First-principles data

| Crystal | Space group | Case | Method | Remark | Result |
|---|---|---|---|---|---|
| wurtzite gallium nitride | - | Al incorporated on the Ga sublattice next to Si incorporated on the Ga sublattice, charge +1, atom: N with 1 Si at 1.79 Å, 1 Al at 1.95 Å and 2 Ga at 2.02 Å, 1.8 Å from the defect | DFT (r2SCAN) | - | ground-state Bader charge of N -2.03 e; Δq_Bader(N) relative to the pristine bulk -0.42 e |
| wurtzite aluminum nitride | P6_3mc | Ti incorporated on the Al sublattice next to Zr incorporated on the Al sublattice, charge -2, atom: N with 2 Al at 1.78 Å, 1 Zr at 2.09 Å and 1 Ti at 2.10 Å, 2.1 Å from the defect | DFT (r2SCAN) | - | ground-state Bader charge of N -2.13 e; Δq_Bader(N) relative to the pristine bulk 0.27 e |
| h-boron nitride | - | Si incorporated on the B sublattice next to a B vacancy, using measured cell parameters, net charge -2 | DFT (r2SCAN) | - | Bader atomic charge at a single N site (distance to defect centre: 0.8 Å) -2.22 e; Bader atomic charge at a single B site (distance to defect centre: 1.8 Å) 2.23 e; Bader atomic charge at a single B site (distance to defect centre: 2.2 Å) 2.24 e; Bader atomic charge at a single N site (distance to defect centre: 2.3 Å) -2.13 e; Bader atomic charge at a single N site (distance to defect centre: 2.4 Å) -2.26 e; Bader atomic charge at a single N site (distance to defect centre: 2.6 Å) -2.26 e |
| α-quartz SiO2(0001) with 9.7 geminal silanols per nm² | - | N atom (in C6H20AlN3; bonded to H, 2 C and Al; donating an H bond to O; N-C 1.48 to 1.49 Å, N-Al 1.98 Å) of reacted Al(NMe2)3 (turned into C6H20AlN3 (with H2 from the slab, on O)), coverage 0.70 per nm² | r2SCAN on r2SCAN+rVV10 geometries | other products may be lower | Bader charge on N in the ground state -1.34 e; Bader charge of N with the core hole (hole charge included) -1.28 e; increase in the adsorbate's Bader electron population with the core hole (an overestimate of the charge transfer) 0.09 |
| (0001) surface of β-Si3N4 with NH2 and NH coverages of 6.0 and 6.0 nm⁻² | - | surface N atom (bonded to H and Si, and to Si of the adsorbate; accepting an H bond from N, donating an H bond to N; level with the adsorbate-free surface's top heavy atom) beside the adsorbed product of the step N-SiH2(NHtBu)* + NH2 → N-SiH(NH2)(NHtBu)* + H (earlier: SiH2(NHtBu)2 binds at N-H and loses NHtBu as tBuNH2), adsorption density 0.67 nm⁻² | r2SCAN on r2SCAN+rVV10 geometries | the product may have lower forms | Bader charge on N in the ground state -2.02 e; Bader charge of N with the core hole (hole charge included) -1.59 e |
| amorphous Ta2O5 between TiN(001) electrodes | - | N atom (bonded to 1 Ta at 2.11 Å and 5 Ti at 2.12 to 2.18 Å; in the electrode's outer plane) in a stack | DFT (r2SCAN) | one small model of the interface | Bader charge on N in the ground state -1.85 e |
| pristine Co(0001) | - | N atom (bonded to 3 C, and to Co of the surface) of intact adsorbed NEt3, adsorption density 1.19 nm⁻² | r2SCAN on r2SCAN+rVV10 geometries | - | Bader charge on N in the ground state -1.06 e |
| vanadium disilicide | P6_222 | interstitial N (N_{i}) diffusion, at the highest-energy saddle point for 3D diffusion, N coordinated by 3 Si and 1 V | DFT (r2SCAN) | - | QTAIM atomic charge q(N) -2.10 e; N Bader volume 10.8 Å3 |
| hydroxylated monoclinic HfO2(001) surface (7.6 bridging OH/nm²) | - | N atom (bonded to 2 C, and to Hf of the surface) of intact adsorbed pyridine, adsorption density 0.95 nm⁻² | r2SCAN on r2SCAN+rVV10 geometries | - | Bader charge on N in the ground state -1.35 e; Bader charge of N with the core hole (hole charge included) -1.21 e; increase in the adsorbate's Bader electron population with the core hole (an overestimate of the charge transfer) 0.15 |
| pristine TiN (100) facet | - | surface N atom (bonded to 5 Ti, and to B of the adsorbate; 0.1 Å above the adsorbate-free surface's top heavy atom) beside intact adsorbed BMe3, adsorption density 0.86 nm⁻² | r2SCAN on r2SCAN+rVV10 geometries | - | Bader charge on N in the ground state -1.89 e; Bader charge of N with the core hole (hole charge included) -1.55 e |
| pristine Rh(111) | - | N atom (in NH2; bonded to 2 H, and to 2 Rh of the surface) of the adsorbed product of the step NH3 → NH2* + H* (NH3 dissociates at a bond to H), adsorption density 1.01 nm⁻² | r2SCAN on r2SCAN+rVV10 geometries | the product may have lower forms | Bader charge on N in the ground state -1.07 e; Bader charge of N with the core hole (hole charge included) -1.23 e; increase in the adsorbate's Bader electron population with the core hole (an overestimate of the charge transfer) 0.68 |
| sinoite (disilicon dinitride oxide) | - | Al incorporated on the Si sublattice next to C incorporated on the N sublattice, net charge 0 e | DFT (r2SCAN) | - | Bader charge of one N atom 2.2 Å from the defect center (lower value of the 2 types at that distance) -2.31 e; net Bader charge of one nitrogen atom located 2.2 Å from the center of the defect, for the higher-valued of 2 kinds of site there -2.22 e; Bader atomic charge at a single O site (distance to defect centre: 2.2 Å) -1.62 e; Bader atomic charge at a single Si site (distance to defect centre: 2.4 Å) 3.07 e; Bader atomic charge at a single Si site (distance to defect centre: 2.5 Å) 3.07 e; Bader atomic charge at a single N site (distance to defect centre: 3.0 Å) -2.30 e |
| Ge(100)-(2×1):H,OH with one of each on every dimer and all OH along the same edge of the row | - | N atom (in C8H25HfN4; bonded to 2 C and Hf, and to Ge of the surface) of reacted Hf(NMe2)4 (turned into C8H26HfN4O (with H2O from the slab, on Ge and O)), adsorption density 0.78 nm⁻² | r2SCAN on r2SCAN+rVV10 geometries | other products may be lower | Bader charge on N in the ground state -1.24 e; Bader charge of N with the core hole (hole charge included) -1.19 e; increase in the adsorbate's Bader electron population with the core hole (an overestimate of the charge transfer) 0.34 |
| pristine Mo(110) | - | N atom (in C4H11NSi; bonded to 2 C and Si, and to Mo of the surface) of reacted SiH3(NEt2) (split into C4H11NSi (on Mo) and 2 × H (on Mo)), adsorption density 0.89 nm⁻² | r2SCAN on r2SCAN+rVV10 geometries | other products may be lower | Bader charge on N in the ground state -1.46 e; Bader charge of N with the core hole (hole charge included) -1.32 e; increase in the adsorbate's Bader electron population with the core hole (an overestimate of the charge transfer) 0.68 |
| OH-terminated anatase TiO2(001) (4.7 terminal OH nm⁻²) | - | N atom (in H3N2; bonded to H and N, and to Ti of the surface; accepting an H bond from O) of the adsorbed product of the step OH* + N2H4 → NHNH2* + H2O, adsorption density 0.78 nm⁻² | r2SCAN on r2SCAN+rVV10 geometries | the real surface's full reconstruction is left out; the product may have lower forms | Bader charge on N in the ground state -0.82 e; Bader charge of N with the core hole (hole charge included) -0.87 e; increase in the adsorbate's Bader electron population with the core hole (an overestimate of the charge transfer) 0.44 |